- Cs₂KNa₃F₆ (C2, #5): DFT (r2SCAN) ρ_calc 3.618 g/cm3, mean nearest-neighbor separation 2.393 angstrom, unit cell dimension a 6.113 angstrom, cell parameter along the b axis 12.18 angstrom, cell parameter along the c axis 6.121 angstrom, lattice angle β of the conventional cell 100.6 °
- VNi (P4/mmm, #123): DFT (r2SCAN) ρ_calc 7.862 g/cm3, mean nearest-neighbor separation 2.499 angstrom, unit cell dimension a 2.499 angstrom, cell parameter along the c axis 3.709 angstrom, average nearest-neighbor distance at the 12-coordinate Ni site 2.540 angstrom
- RbHI₂ (C2/c, #15): r2SCAN+rVV10 ρ_calc 3.489 g/cm3, mean nearest-neighbor separation 2.236 angstrom, unit cell dimension a 11.20 angstrom, cell parameter along the b axis 6.025 angstrom, cell parameter along the c axis 10.72 angstrom, lattice angle β of the conventional cell 116.5 °
- Ga₂Al₂Te₃Se₃ (Cm, #8): rVV10 ρ_calc 5.000 g/cm3, mean nearest-neighbor separation 2.539 angstrom, unit cell dimension a 20.53 angstrom, cell parameter along the b axis 4.052 angstrom, cell parameter along the c axis 6.494 angstrom, lattice angle β of the conventional cell 91.01 °
- NbSbS (Immm, #71): DFT (r2SCAN) ρ_calc 6.702 g/cm3, mean nearest-neighbor separation 2.592 angstrom, unit cell dimension a 3.591 angstrom, cell parameter along the b axis 5.494 angstrom, cell parameter along the c axis 12.39 angstrom, average nearest-neighbor distance at the 6-coordinate Sb site 2.836 angstrom
- Zn₂GaAl₂ (P2/m, #10): DFT (r2SCAN) ρ_calc 5.108 g/cm3, mean nearest-neighbor separation 2.748 angstrom, unit cell dimension a 3.847 angstrom, cell parameter along the b axis 2.756 angstrom, cell parameter along the c axis 8.035 angstrom, lattice angle β of the conventional cell 103.8 °
- Cd₂Hg₃Zn₃Te₈ (P3m1, #156): DFT (r2SCAN) ρ_calc 6.468 g/cm3, mean nearest-neighbor separation 2.737 angstrom, unit cell dimension a 4.507 angstrom, cell parameter along the c axis 29.82 angstrom, average nearest-neighbor distance at the 4-coordinate Te site 2.774 angstrom
- YZn₃Al₄ (P4/mmm, #123): DFT (r2SCAN) ρ_calc 4.559 g/cm3, mean nearest-neighbor separation 2.574 angstrom, unit cell dimension a 4.220 angstrom, cell parameter along the c axis 8.035 angstrom, average nearest-neighbor distance at the 16-coordinate Y site 3.268 angstrom